DFT-PBEsol gives PbSnSTe (R3m) (-1.5% biaxial strain in the (0001) plane) a lattice strain perpendicular to the (0001) planes of 1.626 %.
DFT-PBEsol gives Ba2SrTi3O9 (Amm2) (-1.2% biaxial strain in the (001) plane) a maximum first-shell bond length around strontium of 2.922 angstrom and a lattice strain perpendicular to the (001) planes of 0.745 %.
PET-OMAD-S (machine-learned potential) gives W2Al3 (Fmmm) a mean atomic volume of 15.2 Å^3/atom.
DFT-PBEsol gives NiAlF₅ (C2/m) (+1.6% biaxial strain in the (001) plane, other dimensions held) a nearest-neighbor distance averaged over all atoms of 1.823 angstrom, a distance from aluminum to the closest atom in its first coordination shell of 1.778 angstrom and a maximum first-shell bond length around aluminum of 1.864 angstrom.
PBEsol+SOC predicts that GaAl₆PAs₆ (Cm) has a computed bandgap of 1.21 eV.
SevenNet-l3i5 (machine-learned potential) gives ordered In₀.₄Ga₀.₆As (C2) (-1.2% uniaxial strain along [100]) a mean atomic volume of 25.9 Å^3/atom.
MACE-MPA-0 (machine-learned potential) gives LuAl₂N₃ (Immm) a B_0 of 229 GPa.
DFT (LDA) predicts that CoNi₃CuAl₅ (P4mm) (remark: doubtful: it includes the strain energy of another functional's geometry) has a ΔH_f of -0.60 eV atom⁻¹.
DFT-r2SCAN gives TiNb₂MoN₄ (P3m1) a DOS within ~0.2 eV of E_F of 0.371 states/eV per atom.
HSE06@PBE gives Ga2SeS (P3m1) (+2% uniaxial strain along [1-100]) a computed bandgap of 1.67 eV.
AM05 predicts that Hf2TiSiO8 (I-4m2) (+1.2% uniaxial strain along [110]) has an E(ε) − E(0) of 0.679 meV atom⁻¹ and a σ_uniaxial (tensile > 0) of 1.828 GPa.
DFT (LDA) predicts that InGa₃Se₃S (P3m1) (-2.4% biaxial strain in the (0001) plane) has a conduction-band effective mass of 0.12 m_0.